Simulation summary

tetragonal HgInGa4Se8 (space group P-42m, tetragonal), (001)-plane biaxial strain: -1%; DFT-HSE06; density of states N(E) averaged over approximately EF ± 0.4 eV 0.191 states/eV per atom
MgAu5P (space group P4/mmm); MS-B86bl; density of states N(E) averaged over approximately EF ± 0.2 eV 0.327 states/eV per atom